Simulation summary

crystal & system & method & remark & isotropic ²⁹Si hyperfine coupling a [MHz] & axial ²⁹Si hyperfine coupling b (A∥ = a + 2b) [MHz] \\
\hline
diamond cubic elemental silicon & scandium at an interstitial site, charge 0, spin 3/2, about Td symmetry, nucleus: Si with 4 Si at 2.35 to 2.36 Å, 8.06 Å from the atom with the most spin, mean of 24 alike & hybrid DFT (HSE06) & the ground state is unsure; sensitive to the k-mesh; the isotropic part lacks core polarization & -3.93 & -0.07 \\